Computed values

DFT-LDA run on trigonal Ga2B2As3Sb [P3m1], biaxially strained by +2% in the (10-10) plane, cell otherwise fixed finished: near-Fermi-level density of states (DOS, window half-width ≈ 0.2 eV) = 0.187 states/eV per atom
MACE-MPA-0 (machine-learned potential) run on monoclinic Zn2P2O7 [P2_1/c] finished: formation energy per atom = -2.14 eV per atom; vs experiment: Zn2P2O7 (C2/c): formation enthalpy -600 kcal/mol, or -2.365 eV/atom (single crystal, 298.15 K)